Simulation summary

Calculations on hydrogen interstitial (H_i) in a-In-Ga-Zn-O with In:Ga:Zn = 1:2:1 (171-atom supercell, sample 8) with r2SCAN + transition-state theory (remark: a learned potential made the glass; not checked against measurements) yield a ratio of the proton's diffusivity to the deuteron's (at 100 °C) of 3.8, a ratio of the proton's diffusivity to the deuteron's (at 200 °C) of 2.4, a ratio of the proton's diffusivity to the deuteron's (at 300 °C) of 1.9 and a ratio of the proton's diffusivity to the deuteron's (at 400 °C) of 1.7.
Calculations on hydrogen interstitial (H_i) in a-In-Ga-Zn-O with In:Ga:Zn = 10:1:1 (177-atom supercell, sample 3) with r2SCAN + transition-state theory (remark: a learned potential made the glass; not checked against measurements) yield a ratio of the proton's diffusivity to the deuteron's (at 100 °C) of 2.0, a ratio of the proton's diffusivity to the deuteron's (at 200 °C) of 1.8, a ratio of the proton's diffusivity to the deuteron's (at 300 °C) of 1.7 and a ratio of the proton's diffusivity to the deuteron's (at 400 °C) of 1.6.
Calculations on H_i in low-density a-InGaZnO4 (ρ = 5.24 g/cm³) (168-atom supercell, sample 5) with r2SCAN + transition-state theory (remark: a learned potential made the glass; not checked against measurements) yield a ratio of the proton's diffusivity to the deuteron's (at 100 °C) of 4.7, a ratio of the proton's diffusivity to the deuteron's (at 200 °C) of 3.1, a ratio of the proton's diffusivity to the deuteron's (at 300 °C) of 2.4 and a ratio of the proton's diffusivity to the deuteron's (at 400 °C) of 2.0.
Calculations on H at an interstitial site in amorphous In-Ga oxide (In:Ga = 3:1 at. ratio) (180-atom supercell, sample 7) with r2SCAN + transition-state theory (remark: a learned potential made the glass; not checked against measurements) yield a ratio of the proton's diffusivity to the deuteron's (at 100 °C) of 2.8, a ratio of the proton's diffusivity to the deuteron's (at 200 °C) of 2.0, a ratio of the proton's diffusivity to the deuteron's (at 300 °C) of 1.6 and a ratio of the proton's diffusivity to the deuteron's (at 400 °C) of 1.5.
With r2SCAN + transition-state theory, we obtain for H at an interstitial site in amorphous In-Zn oxide (In:Zn = 5:1 at. ratio) (174-atom supercell, sample 1) (remark: a learned potential made the glass; not checked against measurements) a ratio of the proton's diffusivity to the deuteron's (at 100 °C) of 2.0, a ratio of the proton's diffusivity to the deuteron's (at 200 °C) of 1.9, a ratio of the proton's diffusivity to the deuteron's (at 300 °C) of 1.8 and a ratio of the proton's diffusivity to the deuteron's (at 400 °C) of 1.6.
Calculations on hydrogen interstitial (H_i) in a-In-Ga-Zn-O with In:Ga:Zn = 1:1:4 (156-atom supercell, sample 3) with r2SCAN + transition-state theory (remark: a learned potential made the glass; not checked against measurements) yield a ratio of the proton's diffusivity to the deuteron's (at 100 °C) of 2.9, a ratio of the proton's diffusivity to the deuteron's (at 200 °C) of 2.2, a ratio of the proton's diffusivity to the deuteron's (at 300 °C) of 1.9 and a ratio of the proton's diffusivity to the deuteron's (at 400 °C) of 1.7.
With r2SCAN + transition-state theory, we obtain for amorphous In2O3 containing an H_i defect (180-atom supercell, sample 4) (remark: a learned potential made the glass; not checked against measurements) a ratio of the proton's diffusivity to the deuteron's (at 100 °C) of 2.8, a ratio of the proton's diffusivity to the deuteron's (at 200 °C) of 2.1, a ratio of the proton's diffusivity to the deuteron's (at 300 °C) of 1.8 and a ratio of the proton's diffusivity to the deuteron's (at 400 °C) of 1.6.
Calculations on hydrogen interstitial (H_i) in a-In-Ga-Zn-O with In:Ga:Zn = 1:1:2 (162-atom supercell, sample 1) with r2SCAN + transition-state theory (remark: a learned potential made the glass; not checked against measurements) yield a ratio of the proton's diffusivity to the deuteron's (at 100 °C) of 2.0, a ratio of the proton's diffusivity to the deuteron's (at 200 °C) of 1.8, a ratio of the proton's diffusivity to the deuteron's (at 300 °C) of 1.6 and a ratio of the proton's diffusivity to the deuteron's (at 400 °C) of 1.5.
With r2SCAN + transition-state theory, we obtain for H at an interstitial site in amorphous Ga-Zn oxide (Ga:Zn = 1:5 at. ratio) (150-atom supercell, sample 6) (remark: a learned potential made the glass; not checked against measurements) a ratio of the proton's diffusivity to the deuteron's (at 100 °C) of 1.4, a ratio of the proton's diffusivity to the deuteron's (at 200 °C) of 1.3, a ratio of the proton's diffusivity to the deuteron's (at 300 °C) of 1.3 and a ratio of the proton's diffusivity to the deuteron's (at 400 °C) of 1.3.